PBEsol ΔSCF on r2SCAN+rVV10 geometries run on InGaZnO4 (amorphous, 6.9 surface OH per nm²), C atom (in C8H18N2W; bonded to 3 H and C; one of 6 alike) of the adsorbed product of the step O-H* + O-W(NtBu)2(NMe2)* → (O)2W(NtBu)2* + HNMe2 (earlier: W(NtBu)2(NMe2)2 binds at O-H and loses NMe2 as HNMe2), coverage 0.86 per nm² (remark: its lab check passed, but had no case like this; one small patch, and a learned potential made the glass; the surface is metastable, as it has a lower form; the product may have lower forms) finished: core-level C 1s binding energy (from the vacuum level of the adsorbate-free surface, calibrated to one measured line) = 289.61 eV
HSE06 ΔSCF on r2SCAN+rVV10 geometries run on α-cristobalite SiO2(101) with 4.9 single silanols per nm², C atom (in C7H9MgO3; bonded to 2 H and 2 C) of the adsorbed product of the step O-Mg(EtCp)* + O3 → O-Mg(EtCpO3)* (earlier: Mg(EtCp)2 binds at O-H and loses EtCp as EtCpH), coverage 0.61 per nm² (remark: its lab check passed, but had no case like this; the product may have lower forms) finished: core-level C 1s binding energy (from the vacuum level of the adsorbate-free surface, calibrated to one measured line) = 289.80 eV
RPBE ΔSCF on r2SCAN+rVV10 geometries run on pristine tungsten (110) substrate, C atom (bonded to 3 H and C; one of 4 alike) of intact adsorbed Hf(NEtMe)4, coverage 0.67 per nm² (remark: its lab check passed, but had no case like this; the hole is probably overscreened in this small cell; a charge-transfer final state, so the main line may lie higher) finished: core-level C 1s binding energy (from the Fermi level, calibrated to one measured line) = 285.39 eV
PBEsol ΔSCF on r2SCAN+rVV10 geometries run on hydroxylated m-HfO2(001) at a bridging OH coverage of 7.6 nm⁻², C atom (in C9H17N2Zr; bonded to 3 H, N and Zr) of the adsorbed product of the step O-H* + ZrCp(NMe2)3 → O-Zr(C5H5)(NMe2)2* + HNMe2, coverage 0.95 per nm² (remark: its lab check passed, but had no case like this; the product may have lower forms) finished: core-level C 1s binding energy (from the vacuum level of the adsorbate-free surface, calibrated to one measured line) = 290.93 eV
PBEsol ΔSCF on r2SCAN+rVV10 geometries run on fluorinated w-ZnO(10-10), 11.9 F nm⁻², C atom (bonded to 3 H and C) of intact adsorbed EtSH, coverage 0.75 per nm² (remark: its lab check passed, but had no case like this; the surface is metastable, as it has a lower form; a bond of the surface opens) finished: core-level C 1s binding energy (from the vacuum level of the adsorbate-free surface, calibrated to one measured line) = 291.30 eV
r2SCAN ΔSCF on r2SCAN+rVV10 geometries run on Br/Si(100)-(2×1) (1 ML, one Br per dimer atom), C atom (in CH3AlCl; bonded to 3 H and Al) of reacted AlMe2Cl (split into CH3AlBrCl (with Br from the slab, with no bond to the surface) and CH3 (on Si)), coverage 0.85 per nm² (remark: its lab check passed, but had no case like this; other products may be lower) finished: core-level C 1s binding energy (from the vacuum level of the adsorbate-free surface, calibrated to one measured line) = 288.37 eV
HSE06 ΔSCF on r2SCAN+rVV10 geometries run on Al2O3 (amorphous, 7.2 surface OH per nm²), C atom (in a molecule with no bond to the surface; bonded to O and Ru; one of 3 alike) of intact adsorbed tricarbonyl(1,3-cyclohexadiene)ruthenium, coverage 0.90 per nm² (remark: its lab check passed, but had no case like this; one small patch, and a learned potential made the glass; the surface is metastable, as it has a lower form) finished: core-level C 1s binding energy (from the vacuum level of the adsorbate-free surface, calibrated to one measured line) = 293.25 eV
PBEsol ΔSCF on r2SCAN+rVV10 geometries run on pristine molybdenum (110) substrate, C atom (bonded to 3 H and C; one of 8 alike) of intact adsorbed Hf(NEt2)4, coverage 0.65 per nm² (remark: its lab check passed, but had no case like this) finished: core-level C 1s binding energy (from the Fermi level, calibrated to one measured line) = 284.90 eV
r2SCAN ΔSCF on r2SCAN+rVV10 geometries run on bare, unpassivated (001) surface of the monoclinic polymorph of ZrO2, C atom (in C2H5O; bonded to 2 H, O and C) of reacted EtOH (split into C2H5O (on Zr) and H (on O)), coverage 0.93 per nm² (remark: its lab check passed, but had no case like this; the surface is metastable, as it has a lower form; other products may be lower) finished: core-level C 1s binding energy (from the vacuum level of the adsorbate-free surface, calibrated to one measured line) = 291.65 eV
r2SCAN ΔSCF on r2SCAN+rVV10 geometries run on NH2/NH-terminated β-Si3N4(0001) with 6.0 NH2 nm⁻² and 6.0 NH nm⁻², C atom (in a molecule with no bond to the surface; bonded to 2 H and 2 C) of intact adsorbed (2,4-dimethylpentadienyl)(ethylcyclopentadienyl)ruthenium, coverage 0.67 per nm² (remark: its lab check passed, but had no case like this) finished: core-level C 1s binding energy (from the vacuum level of the adsorbate-free surface, calibrated to one measured line) = 289.81 eV
PBEsol ΔSCF on r2SCAN geometries run on Ti3AlC(001)/m-HfO2(001)/Ti3AlC(001) stack, C atom (bonded to 5 Ti at 2.02 to 2.12 Å and 1 La at 2.60 Å; bonded to the added La; 2.1 Å into the electrode from the electrode's outer plane) at La on Ti's site (0.5 Å outside the electrode's outer plane) in a stack (remark: atoms' shifts narrowly missed their lab check; one small model of the interface; atoms move off their sites; the stack's own moments are left out) finished: core-level C 1s binding energy (from the Fermi level, calibrated to one measured line) = 282.17 eV, core-level C 1s binding-energy shift (relative to the mean line inside the electrode without the defect) = -0.18 eV, initial-state part of the C 1s shift (relative to the mean line inside the electrode without the defect) = -0.13 eV, final-state (screening) part of the C 1s shift (relative to the mean line inside the electrode without the defect) = -0.05 eV
RPBE ΔSCF on r2SCAN+rVV10 geometries run on pristine platinum (111) substrate, C atom (in C2H5; bonded to 2 H and C, and to Pt of the surface; one of 2 alike) of reacted GaEt3 (split into C2H5Ga (on Pt) and 2 × C2H5 (on Pt)), coverage 0.94 per nm² (remark: its lab check passed, but had no case like this; other products may be lower) finished: core-level C 1s binding energy (from the Fermi level, calibrated to one measured line) = 283.33 eV
RPBE ΔSCF on r2SCAN+rVV10 geometries run on pristine ruthenium (0001) substrate, C atom (in C5O5W; bonded to O and W, and to 3 Ru of the surface) of the adsorbed product of the step W(CO)6 → W(CO)5* + CO*, coverage 0.99 per nm² (remark: its lab check passed, but had no case like this; the product may have lower forms) finished: core-level C 1s binding energy (from the Fermi level, calibrated to one measured line) = 285.30 eV
PBEsol ΔSCF on r2SCAN+rVV10 geometries run on clean AlN(10-10) slab, C atom (in C4H12N2Sn; bonded to 3 H and N; C-N 1.47 Å; one of 2 alike) of reacted Sn(NMe2)4 (split into C4H12N2Sn (on Al and N), C2H6N (on Al and N) and C2H6N (on Al)), coverage 0.59 per nm² (remark: its lab check passed, but had no case like this; other products may be lower) finished: core-level C 1s binding energy (from the vacuum level of the adsorbate-free surface, calibrated to one measured line) = 290.28 eV
RPBE ΔSCF on r2SCAN+rVV10 geometries run on pristine cobalt (0001) substrate, C atom (bonded to H and 2 C, and to 2 Co of the surface; one of 2 alike) of intact adsorbed thiophene, coverage 1.19 per nm² (remark: its lab check passed, but had no case like this; at best metastable, as a reacted form is lower) finished: core-level C 1s binding energy (from the Fermi level, calibrated to one measured line) = 284.63 eV
r2SCAN ΔSCF on r2SCAN+rVV10 geometries run on Ta2O5 (amorphous, 4.7 surface OH per nm²), C atom (in C4H12N2Ti; bonded to 3 H and N; one of 4 alike) of the adsorbed product of the step O-H* + O-Ti(NMe2)3* → (O)2Ti(NMe2)2* + HNMe2 (earlier: Ti(NMe2)4 binds at O-H and loses NMe2 as HNMe2), coverage 0.79 per nm² (remark: its lab check passed, but had no case like this; one small patch, and a learned potential made the glass; the surface is metastable, as it has a lower form; the product may have lower forms) finished: core-level C 1s binding energy (from the vacuum level of the adsorbate-free surface, calibrated to one measured line) = 289.99 eV